DFT results

crystal, system, method, remark, lower bound on log₁₀(r_TiSi2(001)/r_HfO2) at 400 °C, upper bound of the log10 uptake-rate ratio of TiSi2(001) to HfO2 at 400 °C
clean C54-TiSi2(001) relative to a-HfO2 with a surface coverage of 6.7 OH nm⁻², "initial uptake of MoO2Cl2 after the inhibitor acetylacetone (enol) (100 Pa; a full layer wherever it stays), under 10 Pa of precursor", transition-state theory on r2SCAN+rVV10 (no better than guessing on published processes), "this method missed its lab check on sticking probabilities; first steps on ideal surfaces, not a film's selectivity; one patch of a glass that a learned potential made; the limits are for a further step that takes 1 s or no time; the slab has a lower form; this approach missed its lab check on selectivity; uptake on HfO2 is rough; uptake on TiSi2(001) is rough", 2.0, 6.5